DFT results

crystal  case  functional  remark  base-10 logarithm of the per-bond Eyring rate in s⁻¹ at 80 °C and an etchant concentration of 1 mol L⁻¹  base-10 logarithm of the per-bond Eyring rate in s⁻¹ at 160 °C and an etchant concentration of 1 mol L⁻¹
the aqueous cleavage of the In-N bond of InCl2(H2O)-NHIn(OH)2(H2O) (a cluster model of InN) by acid hydrolysis with H3O⁺  3 further explicit waters, etchant at 1 mol/L, hydrolysis  LC-ωPBE-D3(BJ)/SMD//B3LYP-D4  this method missed its lab check; the change with temperature is unreliable; the metal has fewer neighbors than in many solids, so may react far more easily than its film; the metal may hold too few waters; ωB97M-V's barriers on metals are below measured ones; forms with a further bridge, which can be much lower, were left out  2.3  4.1